Q: What does DFT (r2SCAN) give for cubic antiperovskite Na3OCl (-1% biaxial strain in the (001) plane)?
A: The total (electronic + ionic) dielectric constant is 13.7.

Q: What does DFT-PBEsol give for PdNi3Ti2Si2 [Pmm2]?
A: The formation energy from the elements is -0.67 eV per atom.